[DFT (PBE)] BiSbTe₃, two-dimensional crystal: E_vac − E_VBM = 5.21 eV
[DFT-LDA] (11-20) Ge₃Si surface in R3m, 6.0 Å film with H-terminated surfaces: E_vac − E_VBM = 4.75 eV
[hybrid DFT (HSE06)] (11-20) Hg₂SeTe surface in P3m1, 6.9 Å thick layer: E_vac − E_VBM = 5.86 eV
[hybrid DFT (HSE06)] (11-20) AlGaNP surface in P3m1, 3.5 Å thick layer: E_vac − E_VBM = 6.20 eV
[DFT-LDA] Ga₄TeSeS₂, two-dimensional crystal (remark: doubtful): E_vac − E_VBM = 5.67 eV
[DFT (PBE)] BP in P6₃/mmc, two-dimensional crystal, 2 monolayers: E_vac − E_VBM = 5.11 eV
[DFT (PBEsol)] MgBr₂, two-dimensional crystal: E_vac − E_VBM = 7.33 eV
[DFT-LDA] A-type Y2O3 in P-3m1, (0001) surface, 17.7 Å film: E_vac − E_VBM = 6.71 eV